Simulation summary

When the gas-phase dissociation SbMe2(NCO) → SbMe2 + NCO is calculated with CCSD(T)//ωB97X-D3(BJ) (remark: not checked against measurements), the bond dissociation energy at 0 K is 3.56 eV.

When the gas-phase dissociation Ge(NHMe)(NEtMe) → Ge(NEtMe) + NHMe is calculated with r2SCAN-D4//ωB97X-D3(BJ) (remark: not checked against measurements), the bond dissociation energy at 0 K is 3.09 eV.

We ran PBE0-D3(BJ)//ωB97X-D3(BJ) on AuF3 → AuF2 + F (gas phase) (remark: not checked against measurements) and found that its bond dissociation energy at 0 K is 1.69 eV.

When the gas-phase dissociation SbMe2(NCO) → SbMe(NCO) + CH3 is calculated with r2SCAN-D4//ωB97X-D3(BJ) (remark: not checked against measurements), the bond dissociation energy at 0 K is 2.31 eV.

When the gas-phase dissociation AlCl2(OPh) → AlCl2 + OPh is calculated with PBE0-D3(BJ)//ωB97X-D3(BJ) (remark: not checked against measurements), the bond dissociation energy at 0 K is 3.87 eV.

When RuF(NH2) → Ru(NH2) + F (gas phase) is calculated with CCSD(T)//ωB97X-D3(BJ) (remark: not checked against measurements), the bond dissociation energy at 0 K is 5.12 eV.

When the gas-phase dissociation MoO2Et → MoO2 + C2H5 is calculated with ωB97M-V//ωB97X-D3(BJ) (remark: not checked against measurements), the bond dissociation energy at 0 K is 3.10 eV.

When the gas-phase dissociation YMe2(OH) → YMe(OH) + CH3 is calculated with ωB97M-V//ωB97X-D3(BJ) (remark: not checked against measurements), the bond dissociation energy at 0 K is 2.86 eV.

We ran r2SCAN-D4//ωB97X-D3(BJ) on the gas-phase dissociation AsCl2(NHtBu) → AsCl(NHtBu) + Cl (remark: not checked against measurements) and found that its bond dissociation energy at 0 K is 3.33 eV.

We ran CCSD(T)//ωB97X-D3(BJ) on the gas-phase dissociation GaMeCl → GaCl + CH3 (remark: not checked against measurements) and found that its bond dissociation energy at 0 K is 0.81 eV.

When F atom loss from gas-phase CH3CF=CH2 to form CH3CCH2 (parent molecule: 2-fluoropropene) is calculated with r2SCAN-D4//ωB97X-D3(BJ) (remark: not checked against measurements), the bond dissociation energy at 0 K is 5.18 eV.

When the gas-phase dissociation Ir(NMe2)2 → Ir(NMe2) + NMe2 is calculated with r2SCAN-D4//ωB97X-D3(BJ) (remark: not checked against measurements), the bond dissociation energy at 0 K is 3.43 eV.

We ran r2SCAN-D4//ωB97X-D3(BJ) on the gas-phase dissociation Zr(NCO)(OMe)3 → Zr(NCO)(OMe)2 + OCH3 (remark: not checked against measurements) and found that its bond dissociation energy at 0 K is 4.69 eV.

We ran B2GP-PLYP-D3(BJ)//ωB97X-D3(BJ) on bond scission in a free CoF(NH2) molecule to form CoF and NH2 (remark: not checked against measurements; a ground state's spin is unsure) and found that its bond dissociation energy at 0 K is 3.68 eV.

When the gas-phase dissociation GeMe(OH)3 → Ge(OH)3 + CH3 is calculated with ωB97M-V//ωB97X-D3(BJ) (remark: not checked against measurements), the bond dissociation energy at 0 K is 3.47 eV.

When C6F12O → CF3CF2C(O)C(CF3)2 + F (gas phase) (parent molecule: perfluoro(2-methyl-3-pentanone)) is calculated with ωB97M-V//ωB97X-D3(BJ) (remark: not checked against measurements), the bond dissociation energy at 0 K is 4.44 eV.

We ran B2GP-PLYP-D3(BJ)//ωB97X-D3(BJ) on the gas-phase dissociation C(OH) → C + OH (remark: not checked against measurements) and found that its bond dissociation energy at 0 K is 5.44 eV.

When the gas-phase dissociation BMe(NH3) → B(NH3) + CH3 is calculated with PBE0-D3(BJ)//ωB97X-D3(BJ) (remark: not checked against measurements), the bond dissociation energy at 0 K is 3.67 eV.

When the gas-phase dissociation SiMe(NEt2) → SiMe + NEt2 is calculated with B2GP-PLYP-D3(BJ)//ωB97X-D3(BJ) (remark: not checked against measurements), the bond dissociation energy at 0 K is 3.99 eV.

When WBr4 → WBr3 + Br (gas phase) is calculated with B2GP-PLYP-D3(BJ)//ωB97X-D3(BJ) (remark: not checked against measurements), the bond dissociation energy at 0 K is 3.47 eV.

We ran B2GP-PLYP-D3(BJ)//ωB97X-D3(BJ) on Ti(O)H → TiO + H (gas phase) (remark: not checked against measurements) and found that its bond dissociation energy at 0 K is 2.42 eV.

When the gas-phase dissociation ZnCl2(OMe2) → ZnCl(OMe2) + Cl is calculated with B2GP-PLYP-D3(BJ)//ωB97X-D3(BJ) (remark: not checked against measurements), the bond dissociation energy at 0 K is 4.59 eV.

When the gas-phase dissociation Re(O)H → ReH + O is calculated with r2SCAN-D4//ωB97X-D3(BJ) (remark: not checked against measurements; includes a large, rough spin-orbit shift; a ground state's spin is unsure), the bond dissociation energy at 0 K is 6.85 eV.

When the gas-phase dissociation BMe(OiPr) → B(OiPr) + CH3 is calculated with r2SCAN-D4//ωB97X-D3(BJ) (remark: not checked against measurements), the bond dissociation energy at 0 K is 2.55 eV.

When the gas-phase dissociation Al(MeCp)Me2 → AlMe2 + MeCp is calculated with ωB97M-V//ωB97X-D3(BJ) (remark: not checked against measurements), the bond dissociation energy at 0 K is 3.47 eV.

When the gas-phase dissociation Ru(allyl)Cl(CO)3 → RuCl(CO)3 + allyl is calculated with r2SCAN-D4//ωB97X-D3(BJ) (remark: not checked against measurements), the bond dissociation energy at 0 K is 2.46 eV.

When the gas-phase dissociation IrCp(CO)(NH3) → IrCp(CO) + NH3 is calculated with PBE0-D3(BJ)//ωB97X-D3(BJ) (remark: not checked against measurements; a ground state's spin is unsure), the bond dissociation energy at 0 K is 1.53 eV.

We ran PBE0-D3(BJ)//ωB97X-D3(BJ) on the gas-phase dissociation InMe2(Me-amd) → InMe2 + Me-amd (Me-amd: N,N'-dimethylacetamidinato) (remark: not checked against measurements) and found that its bond dissociation energy at 0 K is 3.48 eV.

We ran CCSD(T)//ωB97X-D3(BJ) on MoF4Cl2 → MoF3Cl2 + F (gas phase) (remark: not checked against measurements; some of this molecule's thresholds have a large triples correction) and found that its bond dissociation energy at 0 K is 3.22 eV.

When bond scission in a free CF3COOH molecule to form CF3 and HOCO (parent molecule: trifluoroacetic acid) is calculated with B2GP-PLYP-D3(BJ)//ωB97X-D3(BJ) (remark: not checked against measurements), the bond dissociation energy at 0 K is 3.75 eV.

When PH2(NH2) → PH(NH2) + H (gas phase) is calculated with r2SCAN-D4//ωB97X-D3(BJ) (remark: not checked against measurements; a structure keeps a stray imaginary mode), the bond dissociation energy at 0 K is 3.02 eV.

When the gas-phase dissociation HfEtCl3 → HfEtCl2 + Cl is calculated with CCSD(T)//ωB97X-D3(BJ) (remark: not checked against measurements), the bond dissociation energy at 0 K is 5.43 eV.